Simulation summary

orthorhombic La2PtAs(1 1 0) (space group Cmcm) (8.1 Å thick film) was studied in WC (remark: doubtful: it includes the strain energy of another functional's geometry), where its surface energy per unit area equals 1.25 J m⁻².